DFT results

* Ba4Au3 (R-3m): GGA-PBEsol bulk modulus 29 GPa